{"compound": "hafnium vanadium nitride HfVN2", "space_group": "Pmmm", "system": "(001)-plane biaxial strain: -2.25%, cell clamped out of plane", "method": "SevenNet-0 (machine-learned potential)", "energy relative to the unstrained structure [meV per atom]": 22.74, "avg. in-plane stress (+ = tension) [GPa]": -16.55}
{"compound": "HZO", "space_group": "P2_1", "system": "ε_biax = +1.5% in the (010) plane", "method": "MACE-MPA-0 (machine-learned potential)", "energy relative to the unstrained structure [meV per atom]": 6.598, "avg. in-plane stress (+ = tension) [GPa]": 5.845}
{"compound": "LiAg3 intermetallic", "space_group": "P6_3/mmc", "system": "ε_biax = +1% in the (0001) plane", "method": "PET-OMat-S (machine-learned potential)", "energy relative to the unstrained structure [meV per atom]": 1.146, "avg. in-plane stress (+ = tension) [GPa]": 1.014}
{"compound": "magnesium nickel chromium oxide MgNiCr4O8", "space_group": "F-43m", "system": "ε_biax = +1.2% in the (111) plane", "method": "rigid-ion Morse (force field)", "energy relative to the unstrained structure [meV per atom]": 3.130, "avg. in-plane stress (+ = tension) [GPa]": 3.898}
{"compound": "Nb4CN3", "space_group": "Imm2", "system": "+3.6% uniaxial strain along [010], other dimensions held", "method": "MACE-MPA-0 (machine-learned potential)", "energy relative to the unstrained structure [meV per atom]": 27.55, "applied uniaxial stress (σ > 0 for tension) [GPa]": 21.28}
{"compound": "manganese(II) oxide", "space_group": "R-3m", "system": "ε_biax = -1% in the (0001) plane", "method": "PET-OMat-S (machine-learned potential)", "remark": "doubtful", "energy relative to the unstrained structure [meV per atom]": 1.817, "avg. in-plane stress (+ = tension) [GPa]": -2.589}
{"compound": "silver aluminum antimonide Ag6AlSb", "space_group": "Pmm2", "system": "+2% strain along [010], no Poisson relaxation", "method": "PET-OMAD-S (machine-learned potential)", "energy relative to the unstrained structure [meV per atom]": 2.298, "applied uniaxial stress (σ > 0 for tension) [GPa]": 2.019}
{"compound": "Co2Au2In3Al3", "space_group": "Pm", "system": "+1.2% biaxial strain in the (001) plane", "method": "MACE-MPA-0 (machine-learned potential)", "energy relative to the unstrained structure [meV per atom]": 2.596, "avg. in-plane stress (+ = tension) [GPa]": 1.918}